Task: estimate the r²SCAN+rVV10 result for KAg3Cl4 (I-42m).
Answer: avg. Bader vol. (K) 19.4 Å³, avg. Bader vol. (Ag) 21.5 Å³ and avg. Bader vol. (Cl) 26.3 Å³

Task: estimate the r²SCAN result for Ga4Ag3MgBa2 (No. 115).
Answer: spectral reflectance R(λ) at 450 nm 46 %, spectral reflectance R(λ) at 550 nm 64 %, spectral reflectance R(λ) at 633 nm 68 % and spectral reflectance R(λ) at 650 nm 69 %

Task: estimate the r²SCAN+rVV10 result for MgScInTe3 (Cmcm).
Answer: avg. Bader vol. (Mg) 6.7 Å³, avg. Bader vol. (Sc) 12.3 Å³, avg. Bader vol. (In) 29.5 Å³ and avg. Bader vol. (Te) 44.0 Å³

Q: What does r²SCAN give for YNi2Ga3 (P6/mmm)?
A: The EFG Vzz (Y) is 6.37 ×10²¹ V/m², the EFG asymmetry parameter η at the Y site is 0.00, the EFG Vzz (Ni) is 1.56 ×10²¹ V/m², the EFG asymmetry parameter η at the Ni site is 0.00, the Ni quadrupolar coupling constant CQ (absolute value) is 6.12 MHz and the max. NQR freq. (Ni) is 3.06 MHz.

Q: What does r²SCAN give for Ba2Zn2Si (C2/m)?
A: The bulk elastic modulus is 31 GPa.

Task: estimate the r²SCAN result for PuCa2LiS4 (No. 10).
Answer: formation energy relative to the convex hull 35 meV atom⁻¹, cohesion energy 4.76 eV/atom, ρ 4.24 g/cc and formation energy E_f calculated with spin–orbit coupling (SOC) -2.147 eV/atom

Q: What does r²SCAN give for NiMnCaP2 (No. 119)?
A: The ΔHf is -0.9 eV/atom.

Q: What does r²SCAN give for Ir6Rh5V (No. 71)?
A: The ħω_p (intraband, unscreened) is 5.23 eV, the smallest principal Drude plasma energy ħω_p is 4.71 eV, the localized surface plasmon resonance quality factor −ε1/ε2 at 633 nm is 0.67, the solar absorptance αs (opaque) is 20 %, the T_vis of a 10 nm film is 8 % and the hyperbolic bandwidth is 0.00 eV.